Compound	Space group	expt.	Functional	Result
Ba5Zr2N6	P-1	-	r²SCAN shifted to the HSE06 gap	refractive index in the long-wavelength limit 2.47; electronic contribution to the dielectric constant 6.11; refractive index n (λ = 589 nm) 2.68; long-wavelength birefringence 0.086; birefringence at a wavelength of 589 nm 0.117; direct-transition absorption onset at α = 1 × 10⁴ cm⁻¹ 2.68 eV
Cu2CoSiO5	C2/m	-	r²SCAN+U shifted to the HSE06 gap	refractive index in the long-wavelength limit 1.90; electronic contribution to the dielectric constant 3.61; refractive index n (λ = 589 nm) 1.96; long-wavelength birefringence 0.061; birefringence at a wavelength of 589 nm 0.068; Abbe number Vd 17
IrPdAl2	P4/mmm	-	r2SCAN meta-GGA	reflectivity (450 nm) 36 %; reflectivity (550 nm) 51 %; reflectivity (633 nm) 52 %; reflectivity (650 nm) 50 %
MgTlBi	Pnma	-	r²SCAN+rVV10	Bi-site Vzz 16.2 ×10²¹ V/m²; EFG asymmetry (Bi) 0.91; abs(CQ) for Bi 165 MHz; highest NQR transition frequency for Bi 25.6 MHz
Ca3Au2	P4/mbm	-	r2SCAN meta-GGA	real dielectric function ε1(633 nm) -11; ε2 at 633 nm 9.9
GaSe	C2/m	GaSe (phase not stated): electron mass = 0.5 m_e (in the basal plane, indirect-gap conduction band minimum)	r²SCAN+rVV10	effective mass of electrons along the crystallographic b axis 0.18 m_0; electron effective mass m* along a direction tilted 10° from the reciprocal axis a* 0.24 m_0; effective electron mass at 10° to the c direction 0.40 m_0
RbK2ZrF7	Cm	-	HSE06 hybrid DFT	calculated Eg 8.4 eV
UAl	Pmma	-	r2SCAN meta-GGA	D(EF) with spin-orbit interaction 1.19 per eV per atom